First-principles data

- half-Heusler LuPtSb, for T = 600 K: r2SCAN median free path ℓ of the phonons that carry heat 18 nm, median vg (heat carriers) 1.9 km/s, median relaxation time τ of the heat carriers 8.5 ps
- Ba2MgGa2P4 (C2/m), holes: HSE06 + spin-orbit coupling thermopower at 600 K for a doping level of 1e+18 cm⁻³ 681 μV/K, thermopower at 600 K for a doping level of 1e+19 cm⁻³ 485 μV/K, thermopower at 600 K for a doping level of 1e+20 cm⁻³ 287 μV/K, thermopower at 600 K for a doping level of 1e+21 cm⁻³ 100 μV/K
- Zr2Ni2AlBi (No. 122): r2SCAN square root of the c-axis mean-square displacement (MSD) of Bi at 298 K 0.067 Å, 298 K rms displacement ⟨u_⊥c²⟩^(1/2) of bismuth atoms 0.064 Å
- α-potassium hydrogen difluoride (No. 140): r2SCAN highest infrared-active longitudinal optical mode frequency 1700 1/cm